Simulation summary

r2SCAN gives SnNbO4 (10-1) [Cm] a surface energy of 0.6 J/m². r2SCAN predicts that BaSr7Rh8Te8O48 [C2] has a bulk modulus of 103 GPa.